{"compound": "restructured pre-fluorinated m-ZrO2(-111) carrying F, after O-to-F exchange of 2.3 O nm⁻² at 2 F per O removed", "system": "reaction O(surface) + F2(g) → 2 F(surface) + 1/2 O2(g), simulation cell with a 1.33 nm² cross-section parallel to the surface", "method": "rev-vdW-DF2//r2SCAN+rVV10", "remark": "not checked against measurements; a rebuilt layer, which a real surface needn't reach", "mean reaction energy (from zero up to this coverage) [eV]": -4.22}
{"compound": "M-phase (P21/c) HfO2 (001) film with 6 layers of metal ions and vacuum on both sides", "system": "2×1 cell, bare, doped with 2 Al for Hf and 1 O vacancy per 53 Å² cell, dopants in the outermost cation layer", "method": "PBEsol on r2SCAN+rVV10 geometries", "remark": "not checked against measurements", "solution energy (taking up corundum and giving off monoclinic HfO2) [eV per Al]": 0.143, "change on doping in the vacuum-level step (face near the dopants minus far face) [eV]": 0.35}
{"compound": "bare Mo(110)", "system": "reaction [C4H9S]* + GaMe3 → Me* + [C4H9S]GaMe2 (GaMe3 = trimethylgallium) at a full inhibitor layer of butanethiol (bound by BuSH → C4H9S* + ½ H2; 5.9 per nm²), 1.54 nm² cell", "method": "optB88-vdW//r2SCAN+rVV10", "remark": "not checked against measurements; other bonds change too", "reaction energy (from the separated reactants to the adsorbed products) [eV]": 2.13, "reaction energy (from the separated reactants to the separated products) [eV]": 2.96}
{"compound": "amorphous In-Ga-Zn oxide (In:Ga:Zn = 2:1:2)", "system": "O atom (neighbours Zn at 1.98 Å (which has 4 O), Zn at 2.07 Å (4 O), In at 2.16 Å (6 O), In at 2.18 Å (6 O); 2.74 Å from the defect) at an O vacancy holding one H (charge +1; as H on metal; the missing O was bonded to 2 Ga and 1 Zn; nearest metals Ga at 1.8 Å, Zn at 2.1 Å, Ga at 2.3 Å, Zn at 2.9 Å and In at 3.2 Å)", "method": "LAK ΔSCF on r2SCAN geometries", "remark": "not checked against measurements; a learned potential made the glass; without the cell's charged background, about 0.2 eV higher per unit of positive charge", "core-level O 1s binding-energy shift (relative to its element's mean in the defect-free film) [eV]": -0.26}
{"compound": "dimerized Si0.5Ge0.5(100) (2×1) with one Cl at each end of every dimer, after O adsorption at an areal density of 13.1 atoms per nm²", "system": "simulation cell with a 1.23 nm² cross-section parallel to the surface", "method": "r2SCAN+rVV10", "remark": "a rebuilt layer, which a real surface needn't reach; one random arrangement of the alloy", "mean Bader charge before the modification (lifted surface Si bonded to 3 O of the added atoms) [e]": 0.56, "mean Bader charge after the modification (lifted surface Si bonded to 3 O of the added atoms) [e]": 3.00}
{"compound": "quartz (silica)", "space_group": "#154", "system": "interstitial Li atom (Li_{i}), total spin moment of 0 μB in the +1 charge state and 1 μB in the 0 charge state", "method": "r²SCAN", "remark": "one charge is never the lowest (negative U); such values missed their lab check", "relaxation energy (charge +1, from the geometry of charge 0) [eV]": 2.97, "Huang Rhys factor (charge +1, from the geometry of charge 0)": 79, "effective phonon energy (charge +1, along the +1/0 configuration coordinate) [meV]": 35, "effective phonon energy (charge 0, along the +1/0 configuration coordinate) [meV]": 36, "emission width at 0 K (hole capture at charge 0) [eV]": 0.82}
{"compound": "isolated neutral As–Zr atom pair", "system": "lowest-energy electronic solution found, head-on encounter, energy as E_CM", "method": "scalar-relativistic PBE0", "remark": "not checked against measurements", "distance of closest approach (at 1000 eV) [Å]": 0.618, "distance of closest approach (at 3000 eV) [Å]": 0.4397}
{"compound": "a 4-layer stack of H-MoTe2 in AbA BcB CbC AcA stacking", "system": "sites lettered from the bottom, anions in capitals", "method": "rev-vdW-DF2", "remark": "not checked against measurements", "valence band maximum relative to the vacuum above [eV]": -4.940, "conduction band minimum relative to the vacuum above [eV]": -4.121}
{"compound": "scission of chemisorbed RuH2 into adsorbed RuH and adsorbed H on CsCl-type RuSi(110) with Ru/Si termination", "method": "harmonic transition-state theory on RPBE//rev-vdW-DF2", "log10 of the forward rate constant in s⁻¹ (200 °C)": 7.9, "log10 of the forward rate constant in s⁻¹ (300 °C)": 8.9, "log10 of the forward rate constant in s⁻¹ (400 °C)": 9.5, "log10 of the backward rate constant in s⁻¹ (300 °C, per site at unit coverages)": 11.8}
{"compound": "pristine NiSi(010) in the Pnma setting with b as the smallest lattice parameter", "system": "Cl atom (bonded to Ta; Cl-Ta 2.35 Å) of intact adsorbed TaCl5, adsorption density 0.89 nm⁻²", "method": "r2SCAN+rVV10", "remark": "the thin slab distorts; the surface is metastable, as it has a lower form; at best metastable, as a reacted form is lower", "height above the adsorbate-free surface's top heavy atom [Å]": 4.6}
{"compound": "amorphous In-Ga-Zn-O (In:Ga:Zn = 2:2:1)", "system": "In atom (bonded to 6 O at 2.12 to 2.43 Å), pristine, quenched model 3", "method": "HSE06 on r2SCAN geometries", "remark": "such values missed their lab check, which had only other elements; a learned potential made the glass", "quadrupole coupling C_Q of ¹¹⁵In [MHz]": 179}
{"compound": "the gas-phase reaction W(OEt)6 + H2O → W(OH)(OEt)5 + EtOH", "method": "r2SCAN-D4//PBE0-D3(BJ)", "remark": "not checked against measurements; the barrier from the reactants' complex may be much higher", "activation enthalpy at 298 K (one step, from separated reactants) [kJ/mol]": 52.6}
{"compound": "gaseous Te(tBu)2⁺", "system": "doublet, cation of: bis(tert-butyl)tellurium", "method": "ωB97X-D3(BJ)", "zero-point energy [eV]": 6.657}
{"compound": "silicon (Si)", "space_group": "#227", "system": "Zr_Si at the (111) intrinsic stacking fault, defect charge of 0", "method": "r2SCAN (VASP)", "remark": "not checked against measurements; a lower structure may be missing", "segregation energy (on the site nearest the fault plane, negative if bound) [eV]": -0.511, "segregation energy (on the lowest site near the fault, negative if bound) [eV]": -0.519, "change in the fault energy per 1% of sites (estimated for a dilute random solution) [mJ/m²]": -22.8}
{"compound": "amorphous In-Ga-Zn-O (In:Ga:Zn = 1:3:2)", "system": "O atom (bonded to 1 Ga and 3 Zn at 1.81 to 2.04 Å), pristine, quenched model 4", "method": "LAK on r2SCAN geometries", "remark": "such values missed their lab check; a learned potential made the glass; the sign means little, as η is near 1", "quadrupole coupling C_Q of ¹⁷O [MHz]": 2.62}
{"compound": "gallium arsenide (GaAs)", "space_group": "#216", "system": "periodically ordered alloy containing 1 Sb_As per 8 As lattice sites, neutral Ga8As7Sb supercell, space group F-43m, (111)[11-2] shear, all other stress components relaxed", "method": "GGA-PBEsol", "remark": "not checked against measurements; earlier instabilities weren't tested", "ideal shear strength (first peak of the true stress) [GPa]": 4.53, "engineering shear strain at the peak stress [%]": 24.5, "change in the ideal shear strength from the pure host's [%]": -10.3}